crystal  symmetry  system  functional  calculated lowest direct bandgap [eV]
Mo2S2SeTe  Cm, monoclinic  (100) in-plane biaxial strain of +2%, no out-of-plane cell relaxation  SG4  1.061
CaSnP2O8  C2/m  -  r2SCAN+D3(BJ)-ATM  4.577
Ba3Sr4O7  Immm  -3.6% uniaxial strain along [001], other dimensions held  DFT-PBEsol  2.207
MgZn4S5  I-4  -  HSE12s  3.750